Within TASK, orthorhombic CaGa2O4 (space group Cmcm, #63) is found to have a me* of 0.32 m_e.
Within TM, trigonal CsKCd2P2 (space group P-3m1, #164) is found to have a me* of 0.07 m_e.
Within r2SCAN+D3(BJ)-ATM, monoclinic Li2SiTe3 (space group Cc, #9) is found to have a me* of 1.01 m_e.
Within mBEEF, orthorhombic MgZn4Se4Te (space group Imm2, #44) is found to have a me* of 0.15 m_e.
Within rVV10, trigonal Sr2TeI2 (space group P-3m1, #164) is found to have a me* of 0.48 m_e.
trigonal HfTiSnO6 (space group P312, #149) was studied in MS1, where its me* equals 0.87 m_e.
Within DFT-r2SCAN, NaInSiO4 (space group I-4) is found to have a me* of 0.48 m_e.
monoclinic GaIn2B2As5 (space group Cm, #8) was studied in DFT-HSE06 (remark: doubtful), where its me* equals 0.24 m_e.
Within DFT-HSE06, rhombohedral SnHfO3 (space group R3m, #160) is found to have a me* of 0.39 m_e.
Within WC, rhombohedral RhScAl2S6 (space group R-3, #148) is found to have a me* of 1.14 m_e.
Within DFT (LDA), Sr2PbO4 (space group I4/mmm) is found to have a me* of 0.38 m_e.
Within DFT-r2SCAN, NaKPdH2 (space group I4mm) is found to have a me* of 0.24 m_e.
Pb7SnS8 (space group Fm-3m) was studied in DFT-HSE06, where its me* equals 0.15 m_e.
tetragonal BaWS4 (space group I41/amd, #141) was studied in DFT-PBEsol, where its me* equals 0.59 m_e.
Within rSCAN, ScCuSSe (space group P3m1) is found to have a me* of 0.93 m_e.
orthorhombic MgHf2O5 (space group Cmcm, #63) was studied in TM, where its me* equals 0.48 m_e.
Within DFT-HSE06, tetragonal Ca3SnTe4 (space group I-42m, #121) is found to have a me* of 0.71 m_e.
Within BLYP, Mg2CdZnO4 (space group P-4m2) is found to have a me* of 0.26 m_e.
monoclinic CuAg2C3N3SeS2 (space group Cm, #8) was studied in DFT-PBEsol, where its me* equals 0.52 m_e.
CsRb2InI6 (space group R3) was studied in rev-vdW-DF2, where its me* equals 0.69 m_e.
Within DFT (LDA), rhombohedral PbB2HfO6 (space group R-3, #148) is found to have a me* of 0.68 m_e.
Within DFT-r2SCAN, orthorhombic Al2NP (space group Pmc21, #26) is found to have a me* of 0.26 m_e.
Mg4ZnSe5 (space group I4/m) was studied in EV93, where its me* equals 0.32 m_e.
Within mBJ, tetragonal CaCdZn2Te4 (space group P-4m2, #115) is found to have a me* of 0.22 m_e.